Simulation summary

ZnInGaTeSe3 in P1 (at 300 kelvin) was studied in r2SCAN+rVV10, where its frequency ω at which the normalized cumulative κL reaches 50% equals 33 cm-1 and its frequency ω at which the normalized cumulative κL reaches 90% equals 61 cm-1.